tetragonal BiOI | r2SCAN+D4 | density 7.83 g/cm³ | energy above competing phases -35 meV/atom; vs experiment: density = 7.922 g/cm³ (tetragonal, 298 K)
ScPtAs (F-43m) | r2SCAN | volume 19.2 Å³/atom
Lu2Ge2O7 (P21) | r2SCAN | density 8.36 g/cm³ | energy above competing phases 91 meV/atom | cohesive energy 6.04 eV/atom
double perovskite Sr2AlTaO6 (Fm-3m) | r2SCAN | density 6.74 g/cm³ | energy above competing phases -55 meV/atom | cohesive energy 6.59 eV/atom
Si5O4N4 (Pca21) | r2SCAN | shear modulus 89 GPa | Young's modulus 222 GPa
Ga7As3O18 (P21/c) | r2SCAN+rVV10 | energy of formation -1.84 eV/atom
Mg2SnSiN4 (Pc) | r2SCAN | energy of formation -0.92 eV/atom
Ca2Zr5O12 (P-1) | r2SCAN | density 5.03 g/cm³ | energy above competing phases 23 meV/atom | cohesive energy 7.14 eV/atom
NiZr2N2Se2 (R-3m) | r2SCAN | shear modulus 65 GPa | Young's modulus 167 GPa
Cu2BeGeS4 (Pmn21) | HSE06 | volume 17.4 Å³/atom
Ni3TeO6 (Ia-3) | r2SCAN | bulk modulus 167 GPa
ordered Ta5Te2.5Se6.5 (Cm) | r2SCAN+rVV10 | energy of formation -0.72 eV/atom